Re2Al in I4/mmm by DFT-r2SCAN → nearest neighbours (Re–Re) 2.61 Å, nearest neighbours (Re–Al) 2.66 Å